Computed values

We ran r²SCAN on HSE06 geometries on Ga at a substitutional site adjacent to a Ni interstitial defect in c-Si (charge 0, spin 1/2, about Cs symmetry, nucleus: Ni with 5 Si at 2.31 to 2.36 Å and 1 Ga at 2.37 Å, part of the defect and with the most spin) (remark: transition-metal guests' couplings missed their lab check; the orbital term is left out, and may be large) and found that its b(⁶¹Ni) (A∥ = a_iso + 2b) is 23.6 MHz.
We ran r²SCAN on HSE06 geometries on Ni on C's site in C [Fd-3m] (charge -1, spin 3/2, about Td symmetry, nucleus: Ni with 4 C at 1.77 Å, part of the defect and with the most spin) (remark: transition-metal guests' couplings missed their lab check; the orbital term is left out, and may be large) and found that its b(⁶¹Ni) (A∥ = a_iso + 2b) is 0.00 MHz.